Simulation summary

ordered GeS0.25Se0.75 (Pm), under uniaxial strain of +0.5% in the [001] direction by DFT (LDA) -> strain energy Es 0.113 meV/atom, uniaxial stress (tension positive) 0.338 GPa
Na2NiO2 (Immm), +3% uniaxial strain along [100], other dimensions held by DFT-PBE -> calculated minimum vertical band gap 1.058 eV
ordered W0.5Mo0.5Te2 (P-3m1), under biaxial strain of +0.8% in the (0001) plane by GLLB-SC (remark: doubtful) -> hole effective mass mh* harmonically averaged over directions 0.524 m₀
Ta2HfN3 (P-6) by DFT (LDA) -> volume per atom 11.4 Å³/atom
CuAl (P4/mmm) by PET-OMat-S (machine-learned potential) (remark: doubtful: it relaxed to a cell whose proportions differ from the given one's by over 8%; without LO-TO splitting) -> maximum zone-center phonon frequency (no LO-TO splitting) 256 cm⁻¹
Ba4PtO6 (R-3c) by DFT-PBEsol -> formation energy -2.20 eV/atom
ordered In0.5Al0.5P0.5As0.5 (Pmm2) by GW (G0W0 from PBE) -> calculated minimum vertical band gap 1.748 eV
ScCu2InO4 (P-3m1) by PBE+U+D3(BJ)-ATM -> polycrystalline shear modulus in the Voigt-Reuss-Hill approximation 38.20 GPa, Hill Young's modulus EH 104.4 GPa, elastic stiffness constant C11 190.0 GPa, elastic stiffness constant C12 69.77 GPa, elastic stiffness constant C13 91.69 GPa
V3Co3SnGeSi2 (Pm) by PET-OMat-S (machine-learned potential) -> formation energy -0.26 eV/atom
IrNi3Si4 (Pm) by DFT-r2SCAN -> density of electronic states g(E) within roughly 0.2 eV on either side of the Fermi level 0.253 states/eV per atom
Mo3Fe3Sn2 (Amm2), -1.2% uniaxial strain along [001] by DFT-PBEsol -> a-axis length 4.480 Å, unit cell dimension b 5.532 Å, cell parameter along the c axis 9.747 Å, density 9.524 g cm⁻³, ⟨dNN⟩ 2.588 Å, d_min(Sn–first shell) 2.711 Å
AlTaO4 (aluminium tantalate) (C2/m), under biaxial strain of -1% in the (001) plane by DFT-PBEsol -> strain energy Es 3.269 meV/atom, average in-plane normal stress (+ tensile, − compressive) -4.160 GPa
Ti8C5 (R-3m) by DFT-PBE -> density of electronic states g(E) within roughly 0.4 eV on either side of the Fermi level 0.504 states/eV per atom
FeCoO4, two-dimensional structure, isotropic in-plane strain of +4% by CHGNet 0.3.0 (machine-learned potential) -> strain energy Es 14.67 meV/atom, mean in-plane 2D stress (positive = tensile) 2.695 N/m
2H-gallium monosulfide, under biaxial strain of +4.5% in the (0001) plane by GW (G0W0 from PBE) -> calculated Eg 1.58 eV [expt.: unstrained GaS (P63/mmc): band gap 2.53 eV]
NiSi3P4 (I-42m), at p = 6 GPa by DFT-PBE -> a-axis length 5.116 Å, cell parameter along the c axis 10.26 Å, density 3.298 g cm⁻³, ⟨dNN⟩ 2.177 Å, d_min(Ni–first shell) 2.135 Å, maximum distance from Ni to its first-shell neighbors 2.135 Å [expt.: NiSi3P4 (I-42m) at ambient pressure: a = 5.16, c = 10.35 Å]
ScGaO3 (R3c) by DFT-PBEsol -> lowest ω_opt(Γ) (< 0 if imaginary) 164.4 cm⁻¹
ordered In0.25Al0.75As (P-43m), under uniaxial strain of +2.25% in the [001] direction by DFT-PBE -> volume per atom 25.1 Å³/atom
Ge3Hf3N8 (C2) by DFT-PBEsol -> volume per atom 12.3 Å³/atom
MnAuAl4 (I422) by WC -> net magnetic moment μ 0.37 Bohr magnetons per atom
SnO (stannous oxide), two-dimensional structure, uniaxial strain εxx = +1%, x ∥ shortest lattice vector by DFT-PBEsol -> ionisation energy 5.51 eV
CsAuSe (Cmcm), +2.25% (001) biaxial strain, out-of-plane dimension fixed by PBE0@PBE -> calculated Eg 3.24 eV
Ir5B4 (P63/mmc), +3% biaxial strain in the (0001) plane by DFT-PBEsol -> volume per atom 11.2 Å³/atom
PbTiO3 (lead titanium oxide) (R3m) by DFT-PBEsol -> relative total energy (Pm-3m phase taken as zero) -9.84 meV/atom
Ru2CoAg (Pmmm) by DFT-PBEsol -> density of electronic states g(E) within roughly 0.2 eV on either side of the Fermi level 1.409 states/eV per atom, spin polarisation of the electronic states near the Fermi level -11.12 %, largest atomic spin magnetic moment 0.933 μB
H3Cu2O3I (R-3m) by rSCAN -> calculated Eg 0.00 eV
InGaAlP3 (P3m1) by PET-OMat-S (machine-learned potential) -> lowest ω_opt(Γ) (< 0 if imaginary) 57.07 cm⁻¹
NiTaO4 (Cmmm) by MACE-MPA-0 (machine-learned potential) -> polycrystalline shear modulus in the Voigt-Reuss-Hill approximation 74.72 GPa, Hill Young's modulus EH 189.2 GPa, Poisson's ratio (Hill) 0.266, longitudinal sound velocity vl (polycrystalline) 5.667 km/s, S-wave velocity of the polycrystalline material 3.200 km/s, Debye temperature from elastic wave velocities 469.3 K
B1 zirconium mononitride by DFT-PBEsol -> compression modulus 272 GPa [expt.: bulk modulus 249 GPa (cubic rocksalt)]
BaZrPCl (R3m) by PET-OMat-S (machine-learned potential) -> lowest ω_opt(Γ) (< 0 if imaginary) 93.29 cm⁻¹
Ba3FeN3 (P63/m), under biaxial strain of -3% in the (0001) plane by DFT-PBEsol -> a-axis length 7.723 Å, cell parameter along the c axis 5.695 Å, density 5.757 g cm⁻³, ⟨dNN⟩ 2.163 Å, d_min(Fe–first shell) 1.715 Å, maximum distance from Fe to its first-shell neighbors 1.715 Å
ReWS4 (Pm) by DFT (LDA) -> density of electronic states g(E) within roughly 0.2 eV on either side of the Fermi level 0.447 states/eV per atom